First-principles data

[LDA] tetragonal TaTiMoPd (P4mm), +4.5% shear strain between [100] and [001]: density of states within about 0.2 eV of the Fermi energy = 0.773 states/eV per atom, mean Fermi velocity ⟨vF⟩ = 3.488 10⁵ m/s, energy relative to the unstrained structure = 6.323 meV/atom, τ_shear = 2.915 GPa
[HSE06] orthorhombic Li2SiS3 (Cmc2_1): calculated band gap = 4.18 eV
[LAK] Ca2CrO4 (I4/mmm), +4.5% shear strain between [110] and [001]: net spin moment = 0.29 μB per atom
[PBEsol+DMFT] tetragonal CsVSb (P4/nmm): long-time d-shell moment in the paramagnet (maximum over sites) = 1.297 μ_B, maximum equal-time d-shell moment = 2.289 μ_B, quasi-particle mass in units of the bare band mass = 2.438
[r2SCAN+D3(BJ)] dry ice (carbon dioxide), at 4 GPa (remark: doubtful: two programs disagree under rVV10): hole effective mass (harmonic mean over directions) = 3.268 mₑ
[LDA] hexagonal indium bismuthide (InBi) (P-6m2), +2% uniaxial strain along [0001], other dimensions held: mean Fermi velocity ⟨vF⟩ = 9.170 10⁵ m/s
[PET-MAD-S 1.6 (machine-learned potential)] rhombohedral IrCu3Al3 (R3m): atomic volume = 13.6 A^3/atom
[LDA] tetragonal MgRuO4 (I4_1/amd): net spin moment = 0.00 μB per atom
[MACE-MPA-0+D3(BJ) (machine-learned potential)] triclinic C3H20Cl2N2O5Pt (P-1), at 1 GPa (remark: without LO-TO splitting): ω_max(Γ) = 3679 cm-1
[HSE06] cubic PdAgZnAl (F-43m): C44 = 70.99 GPa, Poisson's ratio (Hill) = 0.360
[PET-OMat-S (machine-learned potential)] orthorhombic HfSiGe2 (Amm2): wavenumber of the lowest-lying optical phonon at the Brillouin zone centre (negative if imaginary) = -77.80 cm-1
[PBEsol+DMFT] tetragonal PtNiSi (P4/nmm): long-time d-shell moment in the paramagnet (maximum over sites) = 0.019 μ_B, maximum equal-time d-shell moment = 0.949 μ_B, quasi-particle mass in units of the bare band mass = 1.084